Cu3SnSb (P21/m) / optB88-vdW (remark: doubtful: it includes the strain energy of another functional's geometry) / formation energy from the elements 0.2 eV/atom
rhombohedral Ti2Co3Pt3 intermetallic (R-3m, #166) / PBEsol / formation energy from the elements -0.6 eV/atom